CuAu-ordered GaSb0.5As0.5 was studied in GGA-PBE, where its energy of mixing from GaAs and GaSb in the F-43m structure equals 30.56 meV/atom. Within r2SCAN+D3(BJ), ordered GaSb0.75As0.25 [P-43m, cubic] (remark: doubtful: it includes the strain energy of another functional's geometry) is found to have an energy of mixing from GaAs and GaSb in the F-43m structure of 23.89 meV/atom. Within GGA-PBE, ordered GaSb0.25As0.75 [P-43m, cubic] (remark: doubtful: it includes the strain energy of another functional's geometry) is found to have an energy of mixing from GaAs and GaSb in the F-43m structure of 22.01 meV/atom.